DFT results

rSCAN predicts that PtCu4 (space group No. 166) (+1% (0001) biaxial strain) has a density of electronic states g(E) within roughly 0.2 eV on either side of the Fermi level of 0.328 states/eV per atom.
PBEsol gives IrCuAl4 (space group P4/mmm) (remark: doubtful: the k-mesh, or the interpolation on it, may be too coarse) a density of electronic states g(E) within roughly 0.2 eV on either side of the Fermi level of 0.412 states/eV per atom.
PBE predicts that NaAgSc2Te2Se2 (space group No. 123) (shear strain of +3.6% between the [110] and [001] directions) has a density of electronic states g(E) within roughly 0.2 eV on either side of the Fermi level of 0.264 states/eV per atom, a total energy per atom referenced to zero strain of 1.892 meV per atom and a shear stress component of 0.695 GPa.
AM05 predicts that Nb2MoGe2Si4 (space group No. 8) has a density of electronic states g(E) within roughly 0.2 eV on either side of the Fermi level of 0.309 states/eV per atom.
PBEsol predicts that HfZr (space group No. 166) has a density of electronic states g(E) within roughly 0.2 eV on either side of the Fermi level of 1.439 states/eV per atom and a mean Fermi speed of 4.734 10⁵ m/s.
r²SCAN gives Cu (space group Fm-3m) a density of electronic states g(E) within roughly 0.2 eV on either side of the Fermi level of 0.285 states/eV per atom and a mean Fermi speed of 11.42 10⁵ m/s.
LDA predicts that NbBiI (space group No. 156) has a density of electronic states g(E) within roughly 0.2 eV on either side of the Fermi level of 1.107 states/eV per atom and a mean Fermi speed of 2.623 10⁵ m/s.
LDA gives InPbTe (space group No. 166) (at 3 GPa) a density of electronic states g(E) within roughly 0.2 eV on either side of the Fermi level of 0.134 states/eV per atom.
AM05 predicts that FeCo3 (space group No. 123) has a density of electronic states g(E) within roughly 0.2 eV on either side of the Fermi level of 1.107 states/eV per atom, a mean Fermi speed of 2.986 10⁵ m/s, a spin polarization near the Fermi level of -69.54 % and a largest local spin magnetic moment μ_spin of 2.579 μB.
PBEsol predicts that ZrTiGe2 (space group No. 59) has a density of electronic states g(E) within roughly 0.2 eV on either side of the Fermi level of 0.402 states/eV per atom.
PBEsol predicts that Ba2Sb (space group No. 139) has a density of electronic states g(E) within roughly 0.2 eV on either side of the Fermi level of 0.701 states/eV per atom.
LDA gives C54 TiSi2 (space group Fddd) (+2% biaxial strain in the (001) plane) a density of electronic states g(E) within roughly 0.2 eV on either side of the Fermi level of 0.357 states/eV per atom and an average of the two in-plane principal stresses (tension taken as positive) of 6.255 GPa.
PBE predicts that SnGe (space group No. 194) (remark: doubtful) has a density of electronic states g(E) within roughly 0.2 eV on either side of the Fermi level of 0.492 states/eV per atom.
LDA+SOC predicts that TaNbS2Te2 (space group No. 156) has a density of electronic states g(E) within roughly 0.2 eV on either side of the Fermi level of 0.970 states/eV per atom.
PBEsol predicts that ZnLiAl (space group P4mm) (on the lattice of ZnGaAl) has a density of electronic states g(E) within roughly 0.2 eV on either side of the Fermi level of 0.364 states/eV per atom and a mean Fermi speed of 9.203 10⁵ m/s.
rev-vdW-DF2 gives NbWSe2Te2 (space group No. 187) (under uniaxial strain of -1.5% in the [11-20] direction) a density of electronic states g(E) within roughly 0.2 eV on either side of the Fermi level of 0.603 states/eV per atom, a total energy per atom referenced to zero strain of 2.303 meV per atom and a uniaxial stress (+ tensile, − compressive) of -1.907 GPa.
rSCAN predicts that Pt2PdNiGe4 (space group Pm) has a density of electronic states g(E) within roughly 0.2 eV on either side of the Fermi level of 0.287 states/eV per atom.
LDA predicts that Pt4Au3 (space group No. 160) (under uniaxial strain of +2% in the [0001] direction) has a density of electronic states g(E) within roughly 0.2 eV on either side of the Fermi level of 0.893 states/eV per atom and a uniaxial stress (+ tensile, − compressive) of 3.587 GPa.
LDA gives Mn2Sb2Te5 (space group P-3m1) a density of electronic states g(E) within roughly 0.2 eV on either side of the Fermi level of 0.162 states/eV per atom, a spin polarization near the Fermi level of 22.14 % and a largest local spin magnetic moment μ_spin of 4.624 μB.
PBE gives AuCuNiSn (space group No. 31) a density of electronic states g(E) within roughly 0.2 eV on either side of the Fermi level of 0.458 states/eV per atom.
optB88-vdW predicts that ThOs2Si2 (space group I4/mmm) (-1.5% uniaxial strain along [001]) has a density of electronic states g(E) within roughly 0.2 eV on either side of the Fermi level of 0.496 states/eV per atom.
WC gives L21 Ni2CuSn a density of electronic states g(E) within roughly 0.2 eV on either side of the Fermi level of 0.567 states/eV per atom and a mean Fermi speed of 6.013 10⁵ m/s.
PBEsol gives fcc Ru (at 4 GPa) a density of electronic states g(E) within roughly 0.2 eV on either side of the Fermi level of 1.034 states/eV per atom, a G_Hill of 207.0 GPa, a Young's modulus E in the Hill approximation of 521.6 GPa and an enthalpy difference with respect to the hcp phase of 130.1 meV per atom. Experiment gives Ru (P63/mmc) at ambient pressure a shear modulus of 172 GPa and a Young's modulus of 430 GPa.
PBEsol predicts that Nb2WMo2 (space group No. 12) has a density of electronic states g(E) within roughly 0.2 eV on either side of the Fermi level of 0.533 states/eV per atom.
PBE predicts that MnFeNi6 (space group No. 123) has a density of electronic states g(E) within roughly 0.2 eV on either side of the Fermi level of 0.737 states/eV per atom, a spin polarization near the Fermi level of -32.07 % and a largest local spin magnetic moment μ_spin of 3.192 μB.
PBEsol gives W3Ag (space group No. 10) ([010] axis strained by -3%, remaining dimensions unchanged) a density of electronic states g(E) within roughly 0.2 eV on either side of the Fermi level of 0.657 states/eV per atom.
LDA gives BeGeP2 (space group No. 160) (with the lattice vectors of BeGeAs2) a density of electronic states g(E) within roughly 0.2 eV on either side of the Fermi level of 0.040 states/eV per atom.
PBE gives Ag a density of electronic states g(E) within roughly 0.2 eV on either side of the Fermi level of 0.262 states/eV per atom and a mean Fermi speed of 14.24 10⁵ m/s.
r²SCAN predicts that NaTl-type LiAl has a density of electronic states g(E) within roughly 0.2 eV on either side of the Fermi level of 0.124 states/eV per atom.
LDA gives Mg2Sn2Se3S (space group I4/mmm) (at 1 GPa) (remark: doubtful) a density of electronic states g(E) within roughly 0.2 eV on either side of the Fermi level of 0.079 states/eV per atom.
LDA predicts that Ta2Si3C3Sn2 (space group No. 160) (with the lattice vectors of Ge2Si3C3Sn2) has a density of electronic states g(E) within roughly 0.2 eV on either side of the Fermi level of 0.604 states/eV per atom.
PBEsol gives PdAu (space group R-3m) (+1.2% biaxial strain in the (10-10) plane) a density of electronic states g(E) within roughly 0.2 eV on either side of the Fermi level of 0.650 states/eV per atom, a mean Fermi speed of 5.107 10⁵ m/s, a total energy per atom referenced to zero strain of 2.608 meV per atom and an average of the two in-plane principal stresses (tension taken as positive) of 2.450 GPa.